We ran r2SCAN on cubic Co2AlGe (space group Fm-3m) and found that its largest atomic moment is 0.80 μB, its magnetisation is 0.34 T, its size of the spin polarisation at Fermi level is 43 % and its lead of parallel spins over the best other order is 54 meV per magnetic atom. We ran r2SCAN on Sc2O3 (space group Pbcn) and found that its density is 4.06 g/cm³ and its cohesive energy is 7.10 eV/atom. When Sc2O3 (Ia-3) is measured, the cohesive energy is 7.07 eV per atom (heats of formation). When Sc2O3 (cubic, Ia-3) is measured, the density is 3.91 g/cm³ (single crystal). We ran r2SCAN+rVV10 on Hg4BeSe5 (space group I-4) and found that its net magnetic moment is 0.00 μB/atom. We ran r2SCAN on Li5Ge3 (space group P63/mcm) and found that its net magnetic moment is 0.00 μB/atom. When orthorhombic Mg2PdO4 (space group Cmmm) is calculated with r2SCAN+rVV10, the density is 4.87 g/cm³, the energy above competing phases is -11 meV/atom and the cohesive energy is 4.77 eV/atom. We ran ensemble Monte Carlo (on r2SCAN's valleys corrected by HSE06) on wurtzite indium monophosphide (space group P63mc) and found that its mean velocity of electrons over their first 50 nm at 100 kV/cm is 5.05 10⁷ cm/s and its drift velocity of electrons at 100 kV/cm is 0.74 10⁷ cm/s. When the (0001) surface plane of rhombohedral NaSc3S4 (space group R-3m) is calculated with PBEsol, the surface energy is 0.66 J/m2. We ran PBEsol on pyrochlore lutetium dititanate and found that its net magnetic moment is 0.00 μB/atom.